First-principles data

compound; symmetry; case; functional; remark; E_surf [J/m2]
potassium metagallate (KGaO2); Pbca, No. 61; (0 1 1)-oriented surface; r2SCAN; -; 1.0
(3 1 0) F4OSi2Te surface; Cmcm, No. 63; -; r2SCAN+rVV10; perhaps lowered by a distortion; 0.1